DFT results

crystal; system; method; remark; log10 of the ratio of the uptake rate on Co(0001) to that on SiO₂ at 150 °C
bare Co(0001) versus amorphous SiO2 with 4.1 OH per nm²; "initial uptake of tricarbonyl(trimethylenemethane)ruthenium after the inhibitor aniline (100 Pa; a layer with a one-molecule gap in each cell wherever it stays), precursor at 10 Pa"; transition-state theory on r²SCAN+rVV10 (no better than guessing on published processes); "this method missed its lab check on sticking probabilities; first steps on ideal surfaces, not a film's selectivity; one patch of a glass that a learned potential made; the reference surface relaxed to a lower form; the slab has a lower form; this approach missed its lab check on selectivity; uptake on Co(0001) is rough"; 7.6